Simulation summary

a-HfO2/a-InGaZn4O7 stack, Zn atom (bonded to 2 O at 1.95 to 1.97 Å and 1 Ga at 2.40 Å; 1.6 Å from the defect's centre; 0.6 Å into the amorphous InGaZn4O7 from the interface) at an O vacancy (charge 0; 2.0 Å into the amorphous InGaZn4O7 from the interface) in a stack by HSE (remark: one small model of the interface; includes a wider rearrangement of the stack; atoms move off their sites) => IAO-derived net atomic charge q(Zn) in the ground state 1.23 e